[DFT-HSE06] NpOS (space group P4/nmm), P substituting for S, 1 in 8: net spin moment of the cell = 23 μB, largest spin moment on one atom = 2.742 μB
[DFT-PBEsol] In₃PAsSb (space group P4̄m2, no. 115), neutral indium-on-arsenic antisite defect, 24 atoms per supercell (remark: doubtful): net spin moment of the cell = 0.222 μB, largest spin moment on one atom = 0.030 μB